Calculated properties

According to r²SCAN+rVV10, a 3-layer stack of InSe in AbbA CaaC AbbA stacking (stacking sequence read from the bottom up, capital letters denote anions) has a lattice const. (fixed to the 1L value) of 4.005 Å.

According to LAK ΔSCF on r²SCAN geometries, an In atom (neighbours O at 2.10, 2.10, 2.13, 2.22 and 2.23 Å; H at 2.02 Å; nearest metal Zn at 3.26 Å; 2.02 Å from the defect) at interstitial H (charge -1; as H on metal; nearest metals In at 2.0 Å, In at 2.0 Å, Zn at 2.4 Å, Zn at 2.8 Å and In at 3.6 Å) in amorphous 5:1:3 indium-gallium-zinc oxide (remark: not checked against measurements; a learned potential made the glass; usually not the lowest form at this charge; without the cell's charged background, about 0.2 eV higher per unit of positive charge) has an In 3d binding energy relative to the average for indium in the defect-free film of -0.40 eV.

At the rev-vdW-DF2 level, the dissociation of adsorbed Al(C2H5)3 into adsorbed Al(C2H5)2 and C2H5 on Al-terminated θ-CuAl2(001) with 4.1 preadsorbed C2H5 per nm² (supercell area of 1.46 nm²) (remark: the layer rearranges into a higher form than its reference, and a lower one may exist; getting through the layer probably has a higher barrier) shows a transition-state Al–C bond length for the bond being broken of 2.89 Å, a ν_imag of the transition state (magnitude, slab frozen) of 18 1/cm, a net Bader charge on the adsorbate in the activated complex of -0.28 e and a ZPE(TS) − ZPE(reactant state) of 0.02 eV.

At the LDA on r²SCAN+rVV10 geometries level, an unsupported (001) nanosheet comprising 12 cationic layers of m-Hf0.5Zr0.5O2 (P21/c) (interleaved Hf and Zr atomic planes, adsorbate-free) (remark: not checked against measurements) shows a specific surface energy (mean of both faces) of 1.92 J/m², a ΔE vs. bulk monoclinic (P21/c) of 265.3 meV per cation, a parent-crystal ΔE vs. bulk monoclinic (P21/c) of 0.3 meV per cation and an absolute electrostatic potential energy difference between the vacuum regions on either side of the slab of 0.26 eV.